DFT results

PET-MAD-S 1.6 (machine-learned potential) gives Cs2SeI4 (space group I4/mmm) a C44 of 5.98 GPa, a Poisson's ratio (Voigt–Reuss–Hill average) of 0.247, a v_L (polycrystal) of 1.898 km/s, a polycrystalline shear wave velocity of 1.101 km/s and a Debye temperature Θ_D from the average sound velocity of 97.60 K.